Simulation summary

Calculations on La3Sc2Sn3 [P63/mcm] with r²SCAN+rVV10 yield a heat of formation of -0.78 eV/atom. Calculations on La2Ru3Ge3 [P4/nmm] with DFT-r2SCAN yield a heat of formation of -0.74 eV/atom. Calculations on TiZnGa<sub>2</sub> intermetallic [P4/mmm] with BEEF-vdW yield a heat of formation of -0.34 eV/atom. Calculations on PbMgTeO<sub>6</sub> [P321] with DFT-r2SCAN yield a heat of formation of -1.54 eV/atom. Calculations on Sc<sub>8</sub>B<sub>8</sub>N<sub>3</sub>Cl [R3m] with DFT-r2SCAN yield a heat of formation of -1.33 eV/atom. With DFT-HSE06, we obtain for KSrY(BO<sub>3</sub>)<sub>2</sub> [R3m] a heat of formation of -2.90 eV/atom. With r²SCAN+rVV10, we obtain for CuAu-ordered InGaSb<sub>2</sub> a heat of formation of -0.19 eV/atom. Calculations on Co<sub>2</sub>TiO<sub>3</sub>(TeO<sub>3</sub>) [P-3] with r²SCAN+U+rVV10 yield a heat of formation of -1.84 eV/atom. Calculations on La<sub>2</sub>FePd<sub>6</sub> intermetallic [Fm-3m] with DFT-r2SCAN yield a heat of formation of -0.65 eV/atom. Calculations on In<sub>3</sub>AlAs<sub>4</sub> (indium aluminum arsenide) [I-42m] with DFT-HSE06 yield a heat of formation of -0.41 eV/atom. Calculations on Sr2Bi3O6 [Amm2] with DFT-HSE06 yield a heat of formation of -1.76 eV/atom. Calculations on Ni<sub>6</sub>Fe<sub>2</sub>O<sub>9</sub> (nickel iron oxide) [R-3] with DFT-HSE06 yield a heat of formation of -1.53 eV/atom. Calculations on Ca<sub>3</sub>Zn<sub>2</sub>Ge<sub>3</sub> (calcium zinc germanide) [Cmcm] with DFT-r2SCAN yield a heat of formation of -0.61 eV/atom. Calculations on Ba2In2O5 [Ima2] with r²SCAN+U yield a heat of formation of -2.40 eV/atom. With HSEsol, we obtain for MgAg<sub>7</sub>BeIn<sub>23</sub>As<sub>16</sub>Se<sub>16</sub> [P1] a heat of formation of -0.45 eV/atom. Calculations on ThCu<sub>4</sub>Zn intermetallic [F-43m] with DFT-r2SCAN yield a heat of formation of -0.17 eV/atom. Calculations on Y4Te4I [I4/m] with DFT-r2SCAN yield a heat of formation of -1.57 eV/atom. With r²SCAN+rVV10, we obtain for cadmium tin nitride [R-3m] a heat of formation of 0.21 eV/atom. Calculations on Ba2DyTaO6 [I4/m] with DFT-r2SCAN yield a heat of formation of -3.49 eV/atom. Calculations on BeGeAs2 [I-42d] with DFT-r2SCAN yield a heat of formation of -0.24 eV/atom. Calculations on Li<sub>3</sub>Ru<sub>17</sub> intermetallic [P-6m2] with DFT-r2SCAN yield a heat of formation of 0.04 eV/atom. Calculations on Sr<sub>6</sub>Ag<sub>3</sub>Te<sub>8</sub> (strontium silver telluride) [R-3m] with DFT-r2SCAN yield a heat of formation of -1.42 eV/atom. With r²SCAN+rVV10, we obtain for CaGa<sub>2</sub>AlAs<sub>3</sub> (calcium gallium aluminum arsenide) [R3m] a heat of formation of -0.72 eV/atom. Calculations on Ti<sub>2</sub>GaAl<sub>4</sub>Si (titanium gallium aluminum silicide) [Cmmm] with DFT-PBEsol yield a heat of formation of -0.45 eV/atom.